halite-type AlN with dysprosium replacing 4.17% of the host cations, stress-free, one quasi-random Al46Dy2N48 cell by r2SCAN+rVV10 => volume per cation 17.07 Å^3
ZrO2 (polar orthorhombic Pca2₁) doped with Ba on 3.12% of the cation sublattice and charge-balanced by vacancies on 1.56% of O sites, (001) film at +1% biaxial strain, one quasi-random Zr31BaO63 cell, lowest unconstrained path found for polarization reversal in 32 formula units by r2SCAN+rVV10 => V‡ per cation site 34.98 Å^3, calculated energy band gap (at the transition state) 4.0 eV
layered hexagonal (held flat) Al0.75Sc0.25N with Y on 16.7% of the cation sites, clamped to the wurtzite phase's (0001) plane at -1% biaxial strain, one quasi-random Al28Sc12Y8N48 cell by r2SCAN+rVV10 => volume per cation 22.34 Å^3, axial ratio c/a 1.413, average biaxial film stress σf (compressive negative) -23.8 GPa
HfO2 (polar orthorhombic Pca2₁) doped with Sr on 3.12% of the cation sublattice and charge-balanced by vacancies on 1.56% of O sites, clamped to the polar phase's (001) plane at +3% biaxial strain, in its own lowest orientation, one quasi-random Hf31SrO63 cell by r2SCAN+rVV10 => volume per cation 34.51 Å^3, average biaxial film stress σf (compressive negative) 8.2 GPa
gadolinium- and cerium-doped Pca2_1 Hf0.5Zr0.5O2 with the two dopants on 6.25% and 3.12% of the cation sites respectively and 1.56% of the O sites vacant for charge compensation, stress-free, one quasi-random Zr15Hf14Gd2CeO63 cell by r2SCAN+rVV10 => volume per cation 34.18 Å^3, average polar distortion amplitude per anion, measured from the fluorite positions 0.263 Å
HfO2:Ce (Pca2₁, Ce on 18.8% of cation sites), stress-free, one quasi-random Hf26Ce6O64 cell by r2SCAN+rVV10 => volume per cation 34.66 Å^3, average polar distortion amplitude per anion, measured from the fluorite positions 0.254 Å
Mg-Ti co-doped wurtzite AlN with 8.33% Mg and 8.33% Ti on the cation sites, (0001) film at +1% biaxial strain, one quasi-random Al40Mg4Ti4N48 cell by r2SCAN+rVV10 => volume per cation 21.61 Å^3, axial ratio c/a 1.554, u_avg (wurtzite internal parameter) 0.3884, average biaxial film stress σf (compressive negative) 4.1 GPa
HfO2:Ce (Pca2₁, Ce on 6.25% of cation sites), (111) film at -3% biaxial strain, one quasi-random Hf30Ce2O64 cell, uniform polarization reversal through the tetragonal structure by r2SCAN+rVV10 => V‡ per cation site 33.35 Å^3, calculated energy band gap (at the transition state) 2.6 eV
polar orthorhombic (space group No. 29) HfO2 with Zr on 25% of cation sites, the dopants arranged to fill adjacent cation planes normal to c in turn, stress-free, Hf24Zr8O64 cell, lowest unconstrained path found for polarization reversal in 32 formula units by r2SCAN+rVV10 => V‡ per cation site 33.03 Å^3, calculated energy band gap (at the transition state) 4.7 eV
P42/nmc-phase HfO2 whose cation sites are 3.12% Al and whose anion sites are 1.56% F, stress-free, one quasi-random Hf31AlO63F cell by r2SCAN+rVV10 (remark: the tetragonal cell is distorted, and is tetragonal only on average; the atoms moved further after the cell was relaxed, which leaves some stress) => volume per cation 32.95 Å^3
polar orthorhombic (Pca21) ZrO2 with Y on 12.5% of the cation sites and compensating vacancies on 3.12% of the O sites, with the dopants clustered on neighbouring sites, stress-free, Zr28Y4O62 cell, lowest unconstrained path found for polarization reversal in 32 formula units by r2SCAN+rVV10 (remark: the polar phase is strongly distorted) => V‡ per cation site 34.44 Å^3, calculated energy band gap (at the transition state) 3.9 eV